TiNbN2 (P-6m2) by PET-OMAD-S (machine-learned potential) -> second-order elastic constant C44 136.9 GPa, VRH Poisson's ratio 0.243, polycrystalline longitudinal sound velocity 8.511 km s⁻¹, transverse elastic wave velocity in the polycrystal 4.960 km s⁻¹, ΘD (elastic) 758.2 K
TaZrC2 (P4/mmm) by DFT (PBE) -> heat of formation -0.80 eV atom⁻¹
Hf3Nb3Al6C10 (P-3m1) by PET-OMat-S (machine-learned potential) -> heat of formation -0.47 eV atom⁻¹
InVP2I2 (P-6m2), -0.5% biaxial strain in the (0001) plane by PBE+D3(BJ) -> lattice strain Δd/d0 of the (0001) planes 0.103 %
NbO2 (Fm-3m) by DFT (PBEsol) -> theoretical density 6.866 g cm⁻³, mean distance to the closest neighbouring atom 2.141 Å, lattice constant a 4.944 Å, d_min(Nb–any atom) 2.141 Å [expt.: NbO2 (I41/a): density = 5.9 g/cm³ (X-ray)]
Fe6Co5Ni (Cmmm), +1% biaxial strain in the (001) plane by DFT (PBEsol) -> net magnetic moment μ 2.14 Bohr magnetons per atom
ZrC (Fm-3m), on the lattice of TaC by DFT (PBE) -> B0 386 GPa [expt.: unstrained ZrC (rock salt, Fm-3m): bulk modulus = 223.1 GPa (single crystal, from stiffness constants)]
HfSiC2 (P6_3mc) by AM05 -> orientationally averaged effective hole mass (harmonic average) 0.391 m_e
MnFeCo2 (P4mm) by WC (remark: doubtful) -> net magnetic moment μ 0.75 Bohr magnetons per atom
Mg3ScAg4 (Im-3m) by DFT (PBEsol) (remark: doubtful: it includes the strain energy of another functional's geometry) -> heat of formation -0.21 eV atom⁻¹
SnWO5 (Pm), +3% shear strain between [001] and [010] by DFT (PBEsol) (remark: doubtful: the cells may differ in a second way, such as a distortion that only some of them made, so their differences needn't come from the stated change) -> energy relative to the unstrained structure 0.374 meV atom⁻¹
HfFe2 (Fd-3m) by DFT (PBEsol) -> theoretical density 11.82 g cm⁻³, mean distance to the closest neighbouring atom 2.574 Å, lattice constant a 6.884 Å, mean distance between the iron site and the 6 closest atoms 2.434 Å [expt.: a = 7.028 Å (C15, 298 K)]